DFT results

crystal  case  functional  remark  result
CH₃ adsorbate on the NiAl(110) slab with mixed Al–Ni termination and a pre-existing Al adlayer of 12.8 atoms/nm²  0.94 nm² cell  rev-vdW-DF2  the surface itself rearranges  shortest bond from adsorbate C to surface Al 1.97 Å; C-H bond length within the adsorbate 1.10 Å
CCN adsorbed on the Al/Sc-terminated Al₃Sc(111) surface  -  rev-vdW-DF2  -  shortest bond from adsorbate C to surface Al 2.08 Å; shortest bond from adsorbate C to surface Sc 2.28 Å; shortest bond from adsorbate N to surface Al 1.99 Å; shortest bond from adsorbate N to surface Sc 2.23 Å; C-C bond length within the adsorbate 1.31 Å; C-N bond length within the adsorbate 1.26 Å
CH3NCH2 adsorbed on Al-terminated θ-CuAl2(001)  -  rev-vdW-DF2  -  shortest bond from adsorbate C to surface Al 2.03 Å; shortest bond from adsorbate N to surface Al 1.99 Å; longest C-H bond length within the adsorbate 1.11 Å; longest C-N bond length within the adsorbate 1.50 Å
atomic C adsorbate/RhAl(110) (mixed Al/Rh termination)  -  rev-vdW-DF2  -  shortest bond from adsorbate C to surface Al 1.91 Å; shortest bond from adsorbate C to surface Rh 2.10 Å
Ru(acac)3 adsorbed on Al-terminated RuAl(100) precovered with 1.2 acac per nm²  1.61 nm² cell, acac: acetylacetonate  rev-vdW-DF2  -  shortest bond from adsorbate C to surface Al 2.19 Å; shortest bond from adsorbate O to surface Al 1.84 Å; longest C-C bond length within the adsorbate 1.52 Å; longest Ru-O bond length within the adsorbate 2.33 Å; longest C-O bond length within the adsorbate 1.45 Å
cyclo[CH2CH2CH2CH2CH2CH] adsorbed on Al-terminated γ-TiAl(110)  -  rev-vdW-DF2  -  shortest bond from adsorbate C to surface Al 2.03 Å; C-C bond length within the adsorbate 1.53 Å
chain-C6 adsorbed on Al-terminated Al3Ti(110)  chain-C6: a chain of bare carbon atoms  rev-vdW-DF2  -  shortest bond from adsorbate C to surface Al 1.93 Å; shortest bond from adsorbate C to surface Ti 2.28 Å; longest C-C bond length within the adsorbate 1.54 Å